First-principles data

compound	case	functional	remark	result
clean GaN(10-10) slab	surface Ga atom (bonded to 3 N, and to Ru of the adsorbate; 0.3 Å above the adsorbate-free surface's top heavy atom) beside intact adsorbed RuCp2, adsorbed at an areal density of 1.01/nm²	HSE06 ΔSCF on r²SCAN+rVV10 geometries	its lab check passed, but had no case like this; partly dissociated, with a bond stretched by over 18%	core-level Ga 2p3/2 binding-energy shift (relative to the substrate's own line) -0.24 eV
clean GaAs(110) slab	surface Ga atom (bonded to 3 As, and to Cl of the adsorbate; 0.4 Å below the adsorbate-free surface's top heavy atom) beside intact adsorbed AlMe2Cl, adsorbed at an areal density of 0.74/nm²	PBEsol ΔSCF on r²SCAN+rVV10 geometries	its lab check passed, but had no case like this	core-level Ga 2p3/2 binding-energy shift (relative to the substrate's own line) 0.12 eV
bare β-Ga2O3 (010) surface	surface Ga atom (bonded to 3 O, and to As of the adsorbate; level with the adsorbate-free surface's top heavy atom; one of 2 alike) beside reacted AsH3 (split into AsH2 (on Ga) and H (on O)), adsorbed at an areal density of 0.73/nm²	r²SCAN ΔSCF on r²SCAN+rVV10 geometries	its lab check passed, but had no case like this; the surface is metastable, as it has a lower form; other products may be lower	core-level Ga 2p3/2 binding-energy shift (relative to the substrate's own line) -0.25 eV; initial-state part of the Ga 2p3/2 shift (relative to the substrate's own line) 0.06 eV; final-state (screening) part of the Ga 2p3/2 shift (relative to the substrate's own line) -0.31 eV
hydroxylated bixbyite In2O3(111) surface with 3.4 bridging OH groups per nm²	Ga atom (in C2H6Ga; bonded to 2 C, and to 2 O of the surface) of the adsorbed product of the step O-H* + GaMe3 → O-GaMe2* + CH4, adsorbed at an areal density of 0.56/nm²	PBEsol ΔSCF on r²SCAN+rVV10 geometries	not checked against measurements; the product may have lower forms	core-level Ga 2p3/2 binding-energy shift (relative to Ga bonded to 3 C in gaseous GaMe3) -2.12 eV
Br/Si(100)-(2×1) (1 ML, one Br per dimer atom)	Ga atom (in C2H6Ga; bonded to 2 C, and to Br of the surface) of reacted GaMe3 (split into C2H6BrGa (with Br from the slab, with no bond to the surface) and CH3 (on Si)), adsorbed at an areal density of 0.85/nm²	HSE06 ΔSCF on r²SCAN+rVV10 geometries	not checked against measurements; other products may be lower	core-level Ga 2p3/2 binding-energy shift (relative to Ga bonded to 3 C in gaseous GaMe3) -0.10 eV
clean In0.5Ga0.5As(110) slab	surface Ga atom (bonded to 3 As, and to N of the adsorbate; 0.6 Å below the adsorbate-free surface's top heavy atom) beside intact adsorbed aniline, adsorbed at an areal density of 0.69/nm²	r²SCAN ΔSCF on r²SCAN+rVV10 geometries	its lab check passed, but had no case like this; the alloy is an ordered stand-in	core-level Ga 2p3/2 binding-energy shift (relative to the substrate's own line) 0.08 eV; initial-state part of the Ga 2p3/2 shift (relative to the substrate's own line) -0.17 eV; final-state (screening) part of the Ga 2p3/2 shift (relative to the substrate's own line) 0.25 eV